First-principles data

crystal; case; functional; remark; one-third of the trace of the ¹⁷O hyperfine tensor [MHz]; smallest-magnitude principal component of the oxygen-17 hyperfine interaction [MHz]; intermediate-magnitude ¹⁷O A-tensor principal component [MHz]; principal ¹⁷O HFCC (largest in magnitude) [MHz]
amorphous InGaZnO4 of low density (4.75 g/cm³); "O atom (neighbours Ga at 1.96 Å (which has 5 O), In at 2.07 Å (5 O), In at 2.12 Å (4 O); H at 2.26 Å; 2.26 Å from the defect) at interstitial H (charge 0; as H on metal; nearest metals Zn at 1.8 Å, Zn at 1.8 Å, In at 2.7 Å, Ga at 2.9 Å and In at 3.1 Å)"; LAK on r2SCAN geometries; "a learned potential made the glass; the structure isn't a minimum in HSE06; this form is never the stable one in HSE06"; -37.1; -18.0; -18.3; -75.1
non-crystalline Ga2O3; "O atom (neighbours Ga at 1.86 Å (which has 4 O), Ga at 2.01 Å (4 O), Ga at 2.05 Å (5 O), Ga at 2.29 Å (4 O); 2.35 Å from the defect) at an O vacancy holding one H (charge 0; as H on metal; the missing O was bonded to 3 Ga; nearest metals Ga at 1.7 Å, Ga at 1.9 Å, Ga at 2.1 Å, Ga at 2.8 Å and Ga at 3.1 Å)"; r²SCAN; "not checked against measurements; a learned potential made the glass; this form is never the stable one in HSE06"; -213; -197; -198; -244